Calculated properties

formula  case  method  remark  result
SiMe3Cl adsorbed on GaN(0001), with three Cl for every four top Ga atoms  undissociated, 0.95 molecules/nm²  ωB97M-V//r2SCAN+rVV10  not checked against measurements; the slab has an unscreened polarization field  adsorption energy (negative if bound) -0.42 eV
reaction MoCl5* + Zn* → MoCl4* + ZnCl* on Mo(110) precovered with 14.3 Zn per nm²  supercell area of 1.12 nm²  r2SCAN+rVV10//rev-vdW-DF2  the same calculation in rev-vdW-DF2 missed its lab check on clean surfaces' barriers; close to its periodic image, so may depend on the cell's size; the path may rise further; only an estimate, as no saddle converged  activation barrier from the separately adsorbed reactants 0.31 eV
gaseous ScCp2(SiH3)  name: bis(cyclopentadienyl)(silyl)scandium  binary-encounter-Bethe (BEB) theory on G0W0 levels//ωB97X-D3(BJ)  not checked against measurements  total electron-impact ionization cross section at 8 eV 0.0803 Å²; total electron-impact ionization cross section at 10 eV 1.23 Å²; total electron-impact ionization cross section at 12 eV 3.39 Å²; total electron-impact ionization cross section at 15 eV 7.47 Å²; total electron-impact ionization cross section at 20 eV 14.8 Å²; total electron-impact ionization cross section at 30 eV 24.7 Å²
a Si dangling bond (backed by two Si and one O) near the interface of HfO2 on Si(001)  0.6 Å into the Si from interface 2, the lower (001) face of Si against HfO2, total charge 0, reaction: among the atoms of Si-F + H2O, a step that breaks Si-F, Hf-O, O-Hf, Hf-O and O-H and forms Si-O, O-Hf, O-H, Hf-F and Hf-O  DFT-HSE06  one path at one site in one model; a more direct path may be much lower; an end point may not be fully relaxed; more than one step, with one saddle converged; not checked against measurements  forward barrier 1.83 eV